Calculated properties

We ran SG4 on the (100) surface of Ti3MoIr2 [Cmmm] (4.4 Å film) (remark: doubtful: it includes the strain energy of another functional's geometry) and found that its E_surf is 2.62 J m⁻².
When the (100) surface of Cu2HfS2Se [No. 12] (9.2 Å thin film) is calculated with HSE06 hybrid DFT, the ⟨dNN⟩ is 2.319 Å, the height difference between the highest and lowest nuclei in the film is 7.234 Å and the minimum interatomic distance is 2.227 Å.